Calculated properties

Q: What does rev-vdW-DF2 give for Zr2SnPtSe4Te4 (space group Cm) (remark: doubtful: it includes the strain energy of another functional's geometry)?
A: The energy of mixing from ZrPtSe2Te2 and ZrSnSe2Te2 in the Pm structure is 14.78 meV/atom.